{"formula": "reaction chd* → cyclo[CH2CHCHCHCHCH]* + H* on Ru(0001) precovered with 1.9 chd per nm²", "case": "1.59 nm² cell, chd: 1,3-cyclohexadiene", "xc": "harmonic transition-state theory on rev-vdW-DF2", "remark": "this method missed its lab check on clean surfaces' barriers; any barrier to entering the layer is left out; may be too fast, as any rise to the separated fragments isn't counted", "log₁₀ of the reaction probability per gas-surface collision at 300 °C, without blocking by the layer": 0.0}
{"formula": "CH3CH2I(ads) → C2H5(ads) + I(ads) on Ir(111) at an I precoverage of 4.8 nm⁻²", "case": "surface cell area 1.03 nm²", "xc": "harmonic transition-state theory on rev-vdW-DF2", "remark": "this method missed its lab check on clean surfaces' barriers; any barrier to entering the layer is left out; further bonds break past the saddle", "log₁₀ of the reaction probability per gas-surface collision at 300 °C, without blocking by the layer": -1.2}
{"formula": "the reaction AlCl3* → AlCl2* + Cl* on Al-terminated Al3Ta(110) precovered with 7.2 Br per nm²", "case": "1.4 nm² cell", "xc": "harmonic transition-state theory on optB88-vdW//rev-vdW-DF2", "remark": "the same calculation in rev-vdW-DF2 missed its lab check on clean surfaces' barriers; the layer has a lower arrangement that the search missed; the surface itself rearranges; may include a further rebuilding of the surface; any barrier to entering the layer is left out; may be too fast, as any rise to the separated fragments isn't counted", "log₁₀ of the reaction probability per gas-surface collision at 300 °C, without blocking by the layer": -2.5}
{"formula": "HCOOH* → HCOO* + H* on Rh(211) precovered with 1.7 hfac nm⁻²", "case": "1.78 nm² cell, hfac: hexafluoroacetylacetonate", "xc": "harmonic transition-state theory on r2SCAN+rVV10//rev-vdW-DF2", "remark": "the same calculation in rev-vdW-DF2 missed its lab check on clean surfaces' barriers; the layer has a lower arrangement that the search missed; the search may have missed a lower arrangement of the layer; any barrier to entering the layer is left out; the slab's lower magnetic state isn't used", "log₁₀ of the reaction probability per gas-surface collision at 300 °C, without blocking by the layer": 0.0}
{"formula": "MoO2Br2(ads) → MoO2Br(ads) + Br(ads) on Mo(321) at a CO precoverage of 7.2 nm⁻²", "case": "surface cell area 1.11 nm²", "xc": "harmonic transition-state theory on r2SCAN+rVV10//rev-vdW-DF2", "remark": "the same calculation in rev-vdW-DF2 missed its lab check on clean surfaces' barriers; the saddle has no imaginary mode on a rigid slab; the layer rearranges into a higher form than its reference, and a lower one may exist; may be too fast, as any rise to the separated fragments isn't counted", "log₁₀ of the reaction probability per gas-surface collision at 300 °C, without blocking by the layer": 0.0}
{"formula": "reaction Ni(CH2CHCH2)2* → Ni(CH2CHCH2)* + CH2CHCH2* on Ni-terminated δ-Ni2Si(100) (axes b < a < c) precovered with 2.9 N(CH3)2 per nm²", "case": "surface cell area 1.05 nm²", "xc": "harmonic transition-state theory on r2SCAN+rVV10//rev-vdW-DF2", "remark": "the same calculation in rev-vdW-DF2 missed its lab check on clean surfaces' barriers; the layer rearranges into a higher form than its reference, and a lower one may exist; DFT didn't follow the whole path; may be too fast, as any rise to the separated fragments isn't counted", "log₁₀ of the reaction probability per gas-surface collision at 300 °C, without blocking by the layer": 0.0}
{"formula": "reaction Ti(CH3)2Cp2* → Ti(CH3)Cp2* + CH3* on Si-terminated C54-TiSi2(111) precovered with 17.6 Ti per nm²", "case": "surface cell area 1.82 nm²", "xc": "harmonic transition-state theory on r2SCAN+rVV10//rev-vdW-DF2", "remark": "the same calculation in rev-vdW-DF2 missed its lab check on clean surfaces' barriers; the program warned about an electronic state; a lower path, on which other bonds change too, may exist; only an estimate, as no saddle converged; may be too fast, as any rise to the separated fragments isn't counted", "log10 of the reactive sticking probability at 300 °C": 0.0}
{"formula": "the reaction Mo(C6H6)2* → Mo(cyclo[CCHCHCHCHCH])(C6H6)* + H* on Si-terminated tetragonal MoSi2(112) precovered with 4.8 I per nm²", "case": "1.65 nm² cell", "xc": "harmonic transition-state theory on rev-vdW-DF2", "remark": "this method missed its lab check on clean surfaces' barriers; the surface itself rearranges; the layer rearranges into a higher form than its reference, and a lower one may exist; any barrier to entering the layer is left out; only an estimate, as no saddle converged; may be too fast, as any rise to the separated fragments isn't counted", "log₁₀ of the reaction probability per gas-surface collision at 300 °C, without blocking by the layer": -5.6}
{"formula": "reaction Cu(P(CH3)3)(Cp)* → Cu(Cp)* + P(CH3)3* on Al-terminated θ-CuAl2(001) precovered with 6.0 C2H5 per nm²", "case": "surface cell area 1.83 nm²", "xc": "harmonic transition-state theory on RPBE//rev-vdW-DF2", "remark": "the surface itself rearranges; the layer rearranges into a higher form than its reference, and a lower one may exist; the search may have missed a lower arrangement of the layer; getting through the layer probably has a higher barrier; may be too fast, as any rise to the separated fragments isn't counted", "log₁₀ of the reaction probability per gas-surface collision at 300 °C, without blocking by the layer": -38.1}
{"formula": "reaction TiCpCl3* → TiCl3* + (Cp)* on Al-terminated γ-TiAl(110) precovered with 6.6 H per nm²", "case": "surface cell area 1.37 nm²", "xc": "harmonic transition-state theory on optB88-vdW//rev-vdW-DF2", "remark": "the same calculation in rev-vdW-DF2 missed its lab check on clean surfaces' barriers; counts from the reactant's rearranged layer; the top may be too high, as its layer is in a higher form than the reactant's; DFT didn't follow the whole path; may be too fast, as any rise to the separated fragments isn't counted", "log₁₀ of the reaction probability per gas-surface collision at 300 °C, without blocking by the layer": 0.0}
{"formula": "Co(CO)3(NO)(ads) → Co(CO)2(NO)(ads) + CO(ads) on CoSi(100) (Co/Si termination, Co precoverage 20.5 nm⁻²)", "case": "surface cell area 1.17 nm²", "xc": "harmonic transition-state theory on r2SCAN+rVV10//rev-vdW-DF2", "remark": "the same calculation in rev-vdW-DF2 missed its lab check on clean surfaces' barriers; the energy of spin polarization is rev-vdW-DF2's; the slab's lower magnetic state isn't used; may be too fast, as any rise to the separated fragments isn't counted", "log10 of the reactive sticking probability at 300 °C": 0.0}
{"formula": "hydrogen transfer to the surface (RuH2(PF3)4* → RuH(PF3)4* + H*) on Al-terminated RuAl(100) with an initial Al adatom density of 14.9 nm⁻²", "case": "surface cell area 1.61 nm²", "xc": "harmonic transition-state theory on RPBE//rev-vdW-DF2", "remark": "the layer is metastable; may be too fast, as any rise to the separated fragments isn't counted", "log10 of the reactive sticking probability at 300 °C": -10.3}
{"formula": "reaction Al(CH3)3* → Al(CH3)2* + CH3* on Al/Sc-terminated Al3Sc(111) precovered with 2.5 (MeCp) per nm²", "case": "surface cell area 2.03 nm²", "xc": "harmonic transition-state theory on optB88-vdW//rev-vdW-DF2", "remark": "the same calculation in rev-vdW-DF2 missed its lab check on clean surfaces' barriers; the surface itself rearranges; the layer rearranges into a higher form than its reference, and a lower one may exist; may include a further rebuilding of the surface; any barrier to entering the layer is left out", "log₁₀ of the reaction probability per gas-surface collision at 300 °C, without blocking by the layer": -5.0}
{"formula": "the reaction SiH3N(CH3)2* → N(CH3)2* + SiH3* on Si-terminated TaSi2(10-12) precovered with 7.9 Cl per nm²", "case": "1.53 nm² cell", "xc": "harmonic transition-state theory on r2SCAN+rVV10//rev-vdW-DF2", "remark": "the same calculation in rev-vdW-DF2 missed its lab check on clean surfaces' barriers; the layer has a lower arrangement that the search missed; the surface itself rearranges; the layer rearranges into a higher form than its reference, and a lower one may exist; may include a further rebuilding of the surface; any barrier to entering the layer is left out; may be too fast, as any rise to the separated fragments isn't counted", "log₁₀ of the reaction probability per gas-surface collision at 300 °C, without blocking by the layer": -7.5}
{"formula": "the reaction WOCl4* → WCl4* + O* on Si-terminated tetragonal WSi2(112) precovered with 7.2 H per nm²", "case": "1.24 nm² cell", "xc": "harmonic transition-state theory on rev-vdW-DF2", "remark": "this method missed its lab check on clean surfaces' barriers; the layer rearranges into a higher form than its reference, and a lower one may exist; any barrier to entering the layer is left out; DFT didn't follow the whole path; may be too fast, as any rise to the separated fragments isn't counted", "log₁₀ of the reaction probability per gas-surface collision at 300 °C, without blocking by the layer": -3.9}
{"formula": "reaction Ni(EtCp)2* → Ni(EtCp)* + (EtCp)* on Ni/Si-terminated NiSi(111) precovered with 3.9 CH3 per nm²", "case": "surface cell area 1.54 nm²", "xc": "harmonic transition-state theory on optB88-vdW//rev-vdW-DF2", "remark": "the same calculation in rev-vdW-DF2 missed its lab check on clean surfaces' barriers; a lower path may have been missed; any barrier to entering the layer is left out; DFT didn't follow the whole path; may be too fast, as any rise to the separated fragments isn't counted", "log₁₀ of the reaction probability per gas-surface collision at 300 °C, without blocking by the layer": -3.5}